Calculated properties

Q: What does r2SCAN give for Bi₃Au₂Pd₄ [C2/m, no. 12]?
A: The bismuth 6p occupation number per atom is 3.1 and the centroid of the occupied Bi 6p PDOS (E_F = 0) is -3.80 eV.

Task: estimate the r2SCAN result for AgY₄S₂ [Cmcm, no. 63].
Answer: yttrium 4d occupation number per atom 2.1, centroid of the occupied Y 4d PDOS (E_F = 0) -2.31 eV, silver 4d occupation number per atom 9.7, centroid of the occupied Ag 4d PDOS (E_F = 0) -5.13 eV, sulfur 3p occupation number per atom 4.6 and centroid of the occupied S 3p PDOS (E_F = 0) -5.18 eV

Q: What does r2SCAN give for LaBaF₆ [P1̄, no. 2]?
A: The barium 5p occupation number per atom is 5.9, the mean energy of the filled barium 5p states measured from the valence band edge is -8.24 eV, the lanthanum 5d occupation number per atom is 0.9, the mean energy of the filled lanthanum 5d states measured from the valence band edge is -1.87 eV, the lanthanum 4f occupation number per atom is 0.2 and the mean energy of the filled lanthanum 4f states measured from the valence band edge is -1.09 eV.

Q: What does r2SCAN give for L11 PtCo?
A: The cobalt 3d occupation number per atom is 7.7, the centroid of the occupied Co 3d PDOS (E_F = 0) is -2.51 eV, the platinum 5d occupation number per atom is 9.0 and the centroid of the occupied Pt 5d PDOS (E_F = 0) is -4.05 eV.

Task: estimate the r2SCAN result for ZnIr₅Mg₂B₂ [P4/mbm, no. 127].
Answer: iridium 5d occupation number per atom 8.2, centroid of the occupied Ir 5d PDOS (E_F = 0) -2.98 eV, zinc 3d occupation number per atom 9.9, centroid of the occupied Zn 3d PDOS (E_F = 0) -7.14 eV, boron 2p occupation number per atom 2.6 and centroid of the occupied B 2p PDOS (E_F = 0) -5.19 eV

Q: What does r2SCAN give for Mg3ZnGa12 [P4/mmm]?
A: The zinc 3d occupation number per atom is 10, the centroid of the occupied Zn 3d PDOS (E_F = 0) is -7.79 eV, the gallium 4s occupation number per atom is 1.3, the centroid of the occupied Ga 4s PDOS (E_F = 0) is -5.63 eV, the gallium 4p occupation number per atom is 2.2 and the centroid of the occupied Ga 4p PDOS (E_F = 0) is -4.07 eV.

Task: estimate the r2SCAN result for In₅RhYb [P4/mmm, no. 123].
Answer: ytterbium 5d occupation number per atom 2.3, centroid of the occupied Yb 5d PDOS (E_F = 0) -3.08 eV, ytterbium 4f occupation number per atom 13.7, centroid of the occupied Yb 4f PDOS (E_F = 0) -0.49 eV, rhodium 4d occupation number per atom 8.5 and centroid of the occupied Rh 4d PDOS (E_F = 0) -2.44 eV

Task: estimate the r2SCAN+rVV10 result for C13H22O4 [P-1].
Answer: carbon 2p occupation number per atom 2.8, mean energy of the filled carbon 2p states measured from the valence band edge -4.33 eV, hydrogen 1s occupation number per atom 0.7, mean energy of the filled hydrogen 1s states measured from the valence band edge -4.42 eV, oxygen 2p occupation number per atom 4.5 and mean energy of the filled oxygen 2p states measured from the valence band edge -3.64 eV

Task: estimate the r2SCAN+U result for WCrO₄ [Cmmm, no. 65].
Answer: chromium 3d occupation number per atom 4.0, mean energy of the filled chromium 3d states measured from the valence band edge -3.00 eV, tungsten 5d occupation number per atom 3.2, mean energy of the filled tungsten 5d states measured from the valence band edge -4.88 eV, oxygen 2p occupation number per atom 4.9 and mean energy of the filled oxygen 2p states measured from the valence band edge -4.41 eV

Q: What does r2SCAN give for AlTi₆P₂ [P6̄2m, no. 189]?
A: The titanium 3d occupation number per atom is 3.0, the centroid of the occupied Ti 3d PDOS (E_F = 0) is -1.47 eV, the aluminum 3p occupation number per atom is 2.6, the centroid of the occupied Al 3p PDOS (E_F = 0) is -2.11 eV, the phosphorus 3p occupation number per atom is 3.9 and the centroid of the occupied P 3p PDOS (E_F = 0) is -4.10 eV.

Q: What does r2SCAN+rVV10 give for Sn₂YTlCl₈ [P1̄, no. 2]?
A: The tin 5p occupation number per atom is 1.4, the chlorine 3p occupation number per atom is 5.4 and the mean energy of the filled chlorine 3p states measured from the valence band edge is -2.35 eV.

Task: estimate the r2SCAN result for Ir₄Lu₅Si₁₀ [P4/mbm, no. 127].
Answer: silicon 3p occupation number per atom 2.8 and centroid of the occupied Si 3p PDOS (E_F = 0) -3.82 eV

Q: What does r2SCAN give for VTlPS₅ [C2/m, no. 12]?
A: The thallium 6s occupation number per atom is 1.9, the mean energy of the filled thallium 6s states measured from the valence band edge is -4.44 eV, the thallium 6p occupation number per atom is 0.8, the vanadium 3d occupation number per atom is 3.7, the mean energy of the filled vanadium 3d states measured from the valence band edge is -2.65 eV and the phosphorus 3p occupation number per atom is 2.8.

Task: estimate the r2SCAN+rVV10 result for UAsSe₄ [P2/m, no. 10].
Answer: uranium 6d occupation number per atom 2.6, uranium 5f occupation number per atom 2.8, mean energy of the filled uranium 5f states measured from the valence band edge -0.69 eV, arsenic 4s occupation number per atom 1.9, mean energy of the filled arsenic 4s states measured from the valence band edge -9.64 eV and arsenic 4p occupation number per atom 2.6

Task: estimate the r2SCAN result for GaBiO₃ [Pnma, no. 62].
Answer: gallium 4p occupation number per atom 0.8, mean energy of the filled gallium 4p states measured from the valence band edge -4.64 eV, oxygen 2p occupation number per atom 5.0 and mean energy of the filled oxygen 2p states measured from the valence band edge -2.92 eV

Q: What does r2SCAN+U give for Co₂Ca₃O₆ [C2/c, no. 15]?
A: The cobalt 3d occupation number per atom is 7.0, the mean energy of the filled cobalt 3d states measured from the valence band edge is -3.38 eV, the oxygen 2p occupation number per atom is 5.2 and the mean energy of the filled oxygen 2p states measured from the valence band edge is -2.54 eV.

Q: What does r2SCAN give for ordered Ta₀.₅Nb₁.₅Ru₃ [P2₁/m, no. 11]?
A: The tantalum 5d occupation number per atom is 3.7, the centroid of the occupied Ta 5d PDOS (E_F = 0) is -3.56 eV, the niobium 4d occupation number per atom is 4.0, the centroid of the occupied Nb 4d PDOS (E_F = 0) is -3.07 eV, the ruthenium 4d occupation number per atom is 7.3 and the centroid of the occupied Ru 4d PDOS (E_F = 0) is -2.93 eV.

Task: estimate the r2SCAN result for GaNbIr₂ [I4/mmm, no. 139].
Answer: gallium 4p occupation number per atom 2.4 and centroid of the occupied Ga 4p PDOS (E_F = 0) -4.63 eV

Task: estimate the r2SCAN result for Sn₂RuLa₄ [C2/m, no. 12].
Answer: tin 5s occupation number per atom 1.4, centroid of the occupied Sn 5s PDOS (E_F = 0) -7.11 eV, tin 5p occupation number per atom 2.9 and centroid of the occupied Sn 5p PDOS (E_F = 0) -1.79 eV

Q: What does r2SCAN+U give for hematophanite (Fe₃Pb₄O₈Cl)?
A: The lead 6s occupation number per atom is 1.8, the mean energy of the filled lead 6s states measured from the valence band edge is -5.97 eV, the lead 6p occupation number per atom is 1.0, the mean energy of the filled lead 6p states measured from the valence band edge is -3.15 eV, the iron 3d occupation number per atom is 5.7 and the mean energy of the filled iron 3d states measured from the valence band edge is -5.58 eV.

Q: What does r2SCAN give for orthorhombic BaSi₂?
A: The barium 5p occupation number per atom is 6.0, the mean energy of the filled barium 5p states measured from the valence band edge is -13.34 eV, the silicon 3p occupation number per atom is 3.1 and the mean energy of the filled silicon 3p states measured from the valence band edge is -2.19 eV.

Q: What does r2SCAN+rVV10 give for Bi₂LaK₃S₆ [C2/m, no. 12]?
A: The potassium 3p occupation number per atom is 6.0, the mean energy of the filled potassium 3p states measured from the valence band edge is -12.86 eV, the lanthanum 5d occupation number per atom is 1.7, the lanthanum 4f occupation number per atom is 0.2, the mean energy of the filled lanthanum 4f states measured from the valence band edge is -0.94 eV and the bismuth 6s occupation number per atom is 2.0.

Q: What does r2SCAN give for Ga₄Au₃Ba [P4/mmm, no. 123]?
A: The gallium 4p occupation number per atom is 2.2 and the centroid of the occupied Ga 4p PDOS (E_F = 0) is -3.60 eV.

Task: estimate the r2SCAN+U result for MgFe4(PO4)4 [P1].
Answer: iron 3d occupation number per atom 5.9, mean energy of the filled iron 3d states measured from the valence band edge -4.98 eV, phosphorus 3p occupation number per atom 1.0, mean energy of the filled phosphorus 3p states measured from the valence band edge -6.59 eV, oxygen 2p occupation number per atom 5.1 and mean energy of the filled oxygen 2p states measured from the valence band edge -4.41 eV

Q: What does r2SCAN+U give for VPO₄F [C2/c, no. 15]?
A: The vanadium 3d occupation number per atom is 2.8, the mean energy of the filled vanadium 3d states measured from the valence band edge is -3.51 eV, the phosphorus 3p occupation number per atom is 1.0, the mean energy of the filled phosphorus 3p states measured from the valence band edge is -5.81 eV, the oxygen 2p occupation number per atom is 4.9 and the mean energy of the filled oxygen 2p states measured from the valence band edge is -3.54 eV.

Task: estimate the r2SCAN+U result for RbCoSe₂O₈ [P1̄, no. 2].
Answer: rubidium 4p occupation number per atom 6.0, mean energy of the filled rubidium 4p states measured from the valence band edge -7.79 eV, cobalt 3d occupation number per atom 6.7, mean energy of the filled cobalt 3d states measured from the valence band edge -4.63 eV, selenium 4p occupation number per atom 1.4 and mean energy of the filled selenium 4p states measured from the valence band edge -5.24 eV

Task: estimate the r2SCAN result for Zn₅Ag₅Y₂ [Pmmm, no. 47].
Answer: yttrium 4d occupation number per atom 2.4, centroid of the occupied Y 4d PDOS (E_F = 0) -2.06 eV, silver 4d occupation number per atom 9.8, centroid of the occupied Ag 4d PDOS (E_F = 0) -5.34 eV, zinc 3d occupation number per atom 10 and centroid of the occupied Zn 3d PDOS (E_F = 0) -7.52 eV

Task: estimate the r2SCAN result for BaCoAl4Si2 [P4/mmm].
Answer: barium 5p occupation number per atom 5.9, centroid of the occupied Ba 5p PDOS (E_F = 0) -13.21 eV, cobalt 3d occupation number per atom 8.1, centroid of the occupied Co 3d PDOS (E_F = 0) -1.46 eV, aluminum 3p occupation number per atom 2.1 and centroid of the occupied Al 3p PDOS (E_F = 0) -3.72 eV

Task: estimate the r2SCAN result for Sn₄AuCo₂ [R3̄m, no. 166].
Answer: cobalt 3d occupation number per atom 8.1, centroid of the occupied Co 3d PDOS (E_F = 0) -1.30 eV, gold 5d occupation number per atom 9.6, centroid of the occupied Au 5d PDOS (E_F = 0) -5.04 eV, tin 5s occupation number per atom 1.5 and centroid of the occupied Sn 5s PDOS (E_F = 0) -7.52 eV

Task: estimate the r2SCAN result for Rh₂Ni₂Fe₃ [C2/m, no. 12].
Answer: iron 3d occupation number per atom 6.6, centroid of the occupied Fe 3d PDOS (E_F = 0) -3.08 eV, nickel 3d occupation number per atom 8.8, centroid of the occupied Ni 3d PDOS (E_F = 0) -2.15 eV, rhodium 4d occupation number per atom 8.4 and centroid of the occupied Rh 4d PDOS (E_F = 0) -2.98 eV

Task: estimate the r2SCAN result for AlFe₂Zr₆ [Immm, no. 71].
Answer: zirconium 4d occupation number per atom 3.1, centroid of the occupied Zr 4d PDOS (E_F = 0) -1.65 eV, iron 3d occupation number per atom 6.8, centroid of the occupied Fe 3d PDOS (E_F = 0) -2.23 eV, aluminum 3p occupation number per atom 2.5 and centroid of the occupied Al 3p PDOS (E_F = 0) -2.20 eV

Q: What does r2SCAN give for Nb₃Hf₂MgN₆ [C2/m, no. 12]?
A: The hafnium 5d occupation number per atom is 2.2, the centroid of the occupied Hf 5d PDOS (E_F = 0) is -5.41 eV, the niobium 4d occupation number per atom is 3.5, the centroid of the occupied Nb 4d PDOS (E_F = 0) is -3.98 eV, the nitrogen 2p occupation number per atom is 4.2 and the centroid of the occupied N 2p PDOS (E_F = 0) is -5.54 eV.